r2SCAN+rVV10 with HSE06 band edges run on hexagonal CdSe(10-10)/monoclinic MgV2O6(10-1) heterointerface finished: VBO (CdSe − MgV2O6) = 2.90 eV, CBO (CdSe − MgV2O6) = 0.38 eV
r2SCAN+rVV10 with HSE06 band edges run on cubic ScAl3(110)/tetragonal CuGaTe2(110) (remark: this method failed a lab check: a barrier's change between two metals on one substrate) finished: electron Schottky barrier = 0.82 eV, hole Schottky barrier = 0.38 eV
r2SCAN+rVV10 with dielectric-dependent hybrid r2SCAN band edges run on tetragonal AgInS2(110)/cubic GaAs(110) heterointerface (remark: not checked against measurements) finished: VBO (AgInS2 − GaAs) = -0.99 eV, CBO (AgInS2 − GaAs) = -0.59 eV
r2SCAN+rVV10 with HSE06 band edges run on P63/mmc Pt2Si3(0001) on F-43m GaSb(110) (remark: this method failed a lab check: a barrier's change between two metals on one substrate) finished: electron Schottky barrier = 0.57 eV, hole Schottky barrier = 0.05 eV